Compound	Symmetry	Case	lab value	Functional	Result
PaON	P4/nmm	-	-	DD-r2SCANH with spin-orbit coupling	computed electronic band gap 2.84 eV
BaRu$_2$Sb$_2$	I4/mmm	(001)-oriented surface	-	r2SCAN+rVV10	γ$_{surf}$ 0.78 J m⁻²
As in Si(001) at +4% strain under Br at Δμ = −0.46 eV	-	-	-	VASP (PBE)	surface free energy γ$_s$ 0.712 J m⁻²; clearing potential Δμ$_{clear}$ -0.990 eV; average surface stress σ$_s$ -0.0479 N/m; distance to the nearest phase boundary 0.46 eV
Rb$_2$O$_2$	Immm	-	density = 3.8 g/cm³	r2SCAN	density 3.80 g/cm^3; decomposition energy (negative if stable) -99 meV per atom; cohesion energy 2.91 eV per atom